At the r²SCAN+rVV10 level, TaInS₂ [P-3m1, No. 164] shows a mean atomic volume of 20.7 Å³ per atom.
According to r²SCAN+rVV10, ThSiO₄ [I4₁/a, No. 88] has a magnetization M of 0.00 Bohr magnetons per atom.
According to DFT-r2SCAN, Sc₂NaO₄H [P-3m1, No. 164] has a D_calc of 3.41 g/cm³, a formation energy with respect to competing phases of 37 meV per atom and a cohesive energy per atom of 5.78 eV/atom.
At the DFT-PBE level, Mo2BC [Cmcm] shows a rigidity modulus of 187 GPa and a Young's modulus of elasticity of 469 GPa. Measurements on Mo2BC (Cmcm) find a Young's modulus of 460 GPa (orthorhombic).
According to DFT-r2SCAN, TiZrS₂ [P-6m2, No. 187] has a bulk modulus B of 146 GPa.
According to DFT-r2SCAN, MoLi₃Cl₆ [Cm, No. 8] has a magnetization M of 0.00 Bohr magnetons per atom.
According to r²SCAN+U, La2FeAlO6 [P21/c] has a formation enthalpy of -3.26 eV/atom.
At the HSE06+D3 level, KOH·H₂O [P2₁, No. 4] shows a theoretical Eg^dir of 6.39 eV and a formation energy with respect to competing phases of 16 meV per atom.